Within PBEsol, Ti₅Ir in Cmmm is found to have a density of states within about 0.2 eV of the Fermi level of 1.361 states/eV per atom, a shear modulus (Hill average) of 53.71 GPa, a Young's modulus (Hill average) of 143.6 GPa, a Poisson's ratio (Hill average) of 0.337, a longitudinal speed of sound in a polycrystal of 5.361 km/s and a transverse speed of sound in a polycrystal of 2.656 km/s. Within r2SCAN, ordered Sr₀.₅Ca₀.₅Co₂Ge₂ in Cmmm is found to have a density of states within about 0.2 eV of the Fermi level of 0.372 states/eV per atom. Within OFR2, SrAgIn in Imm2 (remark: doubtful: it includes the strain energy of another functional's geometry) is found to have an energy of formation of -0.43 eV/atom. Tl₂SBr₅Cl in I4mm was studied in LDA, where its energy of formation equals -0.69 eV/atom. Within PET-OMat-S+D3(BJ) (machine-learned potential), CuPN2 in I-42d (-1.2% uniaxial strain along [001]) is found to have an energy relative to the unstrained cell of 0.787 meV/atom and a uniaxial stress, positive in tension of -2.209 GPa. Within r2SCAN, rhombohedral BaTiO3 in R3m (-0.8% biaxial strain in the (11-20) plane) is found to have a strain normal to the (11-20) plane of 0.354 %. Within HSE06, half-Heusler ZrRhBi (same cell size and shape as ZrRhSb) is found to have a calculated band gap of 1.44 eV. Hg4CdSe2Te3 in Imm2 (-0.5% biaxial strain in the (010) plane) was studied in r2SCAN, where its longest distance from Hg to its first shell of neighbours equals 2.831 Å and its strain normal to the (010) plane equals 0.484 %. Sc₂HfRu₃Si₃ in Amm2 was studied in AM05, where its density of states within about 0.2 eV of the Fermi level equals 0.359 states/eV per atom. ZrAl₇ in Fm3̄m was studied in LDA (remark: doubtful), where its density of states within about 0.2 eV of the Fermi level equals 0.581 states/eV per atom. Within WC, GaAlN2 in P-4m2 (+1.6% biaxial strain in the (001) plane, other dimensions held) is found to have a calculated smallest direct gap of 2.623 eV. K₂SeCl₄ in I4/mmm was studied in r2SCAN (remark: doubtful), where its hole mass (harmonic mean over directions) equals 5.676 m_e.